Calculated properties

With LAK on r2SCAN geometries, we obtain for a Zn atom (bonded to 4 O; to 5 O without the defect; 2.41 Å from the defect) at an O vacancy (charge +2; the missing O was bonded to 1 Ga and 2 Zn; nearest metals Zn at 2.3 Å, Zn at 2.4 Å, Ga at 2.5 Å, Zn at 2.9 Å and Ga at 3.0 Å) in a-InGaZnO (In:Ga:Zn = 1:3:6) (remark: such values missed their lab check; a learned potential made the glass) a C_Q (e²qQ/h) of ⁶⁷Zn of 35.1 MHz.

Calculations on polar orthorhombic (Pca21) HfO2 with Y on 6.25% of the cation sites and compensating vacancies on 1.56% of the O sites ((001) film at +2% biaxial strain, one quasi-random Hf30Y2O63 cell, uniform polarization reversal with the polar and spacer layers swapping roles) with DFT (PBEsol) (remark: the same calculation in r2SCAN+rVV10 missed its lab check; probably an upper bound; real films switch at far lower fields) yield an intrinsic coercive field from the maximum slope of the switching path, forward of 23.7 MV/cm and an intrinsic coercive field for backward switching, from the steepest slope of the energy path of 33.8 MV/cm.

Calculations on substitutional N on an O site near the amorphous Al2O3/amorphous InGaZn4O7 interface (2.3 Å deep in the a-Al2O3 layer measured from interface 1, bonded to 4 Al) with HISS (remark: one site in one model; the same calculation in HSE06 missed its lab check) yield a Hubbard U of the defect level, U_eff, with q = 0 as the middle charge state of 0.17 eV.

Calculations on an orthorhombic (Pca2_1) Hf0.5Zr0.5O2(001) ferroelectric capacitor with Ti-terminated TiN(111) electrodes at zero bias (8 cation planes thick, ordered alloy, rock-salt TiN strained to fit the film, abrupt single-domain model, polarization counted from cubic fluorite, with 1 O removed for each outermost cation at its top interface, polarized away from the top interface) with r2SCAN+rVV10 (remark: the same calculation in HSE06 missed its lab check; the film became distorted at an interface) yield an n-type SBH (polarization into the interface) of 0.43 eV.

Calculations on F trapped at a vacancy in hexagonal osmium in #194 (fluorine uptake from gaseous F2 at a site bordered by 3 Os, counting the cost of creating the vacancy) with r2SCAN+rVV10 on rescaled r2SCAN geometries (remark: not checked against measurements) yield an E_sol (no ZPE) of 2.98 eV and a solution energy with zero-point vibrational energy (ZPVE) evaluated at the r2SCAN level of 3.01 eV.

Calculations on the reaction Ir(EtCp)(chd)* + H* → Ir(chd)* + EtCpH* on Ir(100) (EtCpH: 1-ethylcyclopentadiene, chd: 1,3-cyclohexadiene) with harmonic transition-state theory on RPBE//rev-vdW-DF2 (remark: only an estimate, as no saddle converged) yield a log10 kb (s⁻¹ per site, unit coverages) at 300 °C of -14.1.

With rev-vdW-DF2, we obtain for *HCOOH → *CHOH + *O on CO*-precovered Rh(211), 9.4 CO* nm⁻² (1.07 nm² of surface per periodic cell) (remark: this method missed its lab check on clean surfaces' barriers; the barrier may be too high, as the path starts above the reactants' lowest state) a transition-state energy relative to the adsorbed reactant of 1.96 eV, a reverse activation barrier from the separately adsorbed products of 1.00 eV, an ETS − E(gas-phase reactant) of 1.20 eV and an ETS(covered) − ETS(clean), both relative to the gas phase of 1.30 eV.

Calculations on the reaction Al(CH3)2* → AlCH3* + CH3(g) (desorption of a radical) at a surface As atom on otherwise uncovered (110) surface of GaAs (cell cross-section 1.35 nm² parallel to the surface) with r2SCAN+rVV10 (remark: not checked against measurements) yield an E_desorption of 2.96 eV.

Calculations on Cl on O's site in a stack of amorphous Ta2O5 between TiN(001) electrodes with 5.2 more O per nm² (2.2 Å from the electrode's outer plane at interface 1, at a site bonded to 1 Ta + 1 Ti, 8.6×10¹³ per cm²) with LAK (remark: one site in one model; only its sign was checked against measurements) yield a change in electron barrier height, ΔΦB,n (positive = higher EWF) of -0.07 eV.

With optB86b-vdW on r2SCAN geometries, we obtain for Be diffusion via vacancies in hexagonal niobium disilicide in #180 (substitutional on the Si site, paired with V_Si) (remark: not checked against measurements; activation energies built on it missed their lab check) a migration barrier within the (001) plane of 0.81 eV, an upper bound on the 3D migration barrier of 1.02 eV and a maximum saddle-point energy of the dopant-moving jumps, with the lowest dopant–vacancy pair as zero of 0.81 eV.

With PBEsol ΔSCF on r2SCAN+rVV10 geometries, we obtain for a Si atom (bonded to 3 F, and to Cu of the surface) of intact adsorbed SiF3 on uncovered (111) face of copper (areal coverage of 1.14 per square nanometer) (remark: its lab check passed, but had no case like this) a BE(Si 2p3/2) relative to the Fermi edge with single-line experimental calibration of 101.62 eV.

With HSE06 on r2SCAN geometries, we obtain for interstitial Cu at the Sb core of the 90° Shockley partial in cubic gallium antimonide in #216 (Burgers vector 1/6⟨112⟩, line along ⟨110⟩, glide plane (111), core structure: glide set, with the double-period reconstruction, one defect per 17.3 Å of line) (remark: not checked against measurements; includes the potential of a charged line, which depends on the cell; an electronic state is unsure) a charge transition level ε(-1/-3) at the dislocation core, relative to the bulk VBM of 0.39 eV.

With PBEsol on HSE06 geometries, we obtain for Sn replacing Hf in zircon-type hafnium orthosilicate (charge -1, spin 1/2, about D2d symmetry, nucleus: O with 1 Si at 1.62 Å and 2 Hf at 2.08 to 2.32 Å, 4.59 Å from the atom with the most spin, mean of 4 alike) (remark: this charge is never the stable one) an a_iso(¹⁷O) of -10.9 MHz, a ¹⁷O dipolar hyperfine coupling T (A∥ = a_iso + 2T) of -1.51 MHz, a ¹⁷O quadrupole coupling constant of -2.58 MHz and a Voronoi spin population of the atom of 0.010 electrons.

With transition-state theory with Eckart tunneling on CCSD(T)//ωB97X-D3(BJ), we obtain for the abstraction reaction SiH2I2 + CF3 → SiHI2 + CHF3 in the gas phase (remark: this method's rates of abstraction were about tenfold off measurements; its basis overbinds saddles with such heavy atoms, so the barrier is probably too low) a log10 of the bimolecular rate constant in cm³/(molecule·s) at 100 °C (high-pressure limit) of -15.8, a log10 of the bimolecular rate constant in cm³/(molecule·s) at 200 °C (high-pressure limit) of -15.3, a log10 of the bimolecular rate constant in cm³/(molecule·s) at 300 °C (high-pressure limit) of -15.0 and a log10 of the bimolecular rate constant in cm³/(molecule·s) at 400 °C (high-pressure limit) of -14.7.

Calculations on Ir replacing Ti in rutile titania (spin-polarized, total moment 1 μB at charge state 0 and 0 μB at charge state -1) with HISS (remark: depends on the cell's size) yield a ΔQ (0/-1) of 1.10 amu^½ Å and a maximum displacement of any atom between the q = 0 and q = -1 geometries of 0.07 angstrom.

Calculations on the reaction Si-CH3 + CH3OH → Si-OCH3 + CH4 of one molecule with one Si-CH3 bond in OSG network (SiCOH) of composition Si22C22O33H66 with as many CH3 groups as silicon atoms (at one 1.84 Å Si–C linkage selected for a low-energy saddle point, target Si bonded to 3 O and 1 C, leaving C to 3 H and 1 Si, with Si–C–X angles of 111°, 111° and 112°) with r2SCAN+rVV10 (remark: barely checked against measurements; the glass is a bond-switching model; probably about 0.2 eV too low, to judge by coupled cluster on molecules) yield a transition-state energy relative to the gas-phase molecule and pristine glass of 1.47 eV and a ΔE‡ relative to the molecule's lowest minimum beside the bond of 2.04 eV.